{"compound": "ordered Sn0.25Si0.75", "space_group": "P-3m1, #164", "method": "r²SCAN", "remark": "without LO-TO splitting", "highest Γ-point phonon frequency [cm^-1]": 483}
{"compound": "Sn3AsO4F3", "space_group": "R3, #146", "method": "r2SCAN+rVV10", "CBM effective mass [mₑ]": 0.96}
{"compound": "Cu3C", "space_group": "R-3c, #167", "method": "MACE-MPA-0 (machine-learned potential)", "volume [Å³ per atom]": 11.4}
{"compound": "ScAgCd2", "space_group": "Fm-3m", "method": "r²SCAN", "D(E) averaged from about 0.2 eV below to about 0.2 eV above EF [states/eV per atom]": 0.426, "mean carrier speed at the Fermi energy [10⁵ m/s]": 5.929}